Computed values

abstraction reaction Al(CH3)2Cl + SiH3 → Al(CH3)2 + SiH3Cl in the gas phase / PW6B95-D3(BJ) on a saddle from the learned potential OrbMol-v2 (remark: not checked against measurements; DFT didn't confirm this saddle) / transition-state electronic energy relative to the separated reactants (doublet path) 27.8 kJ/mol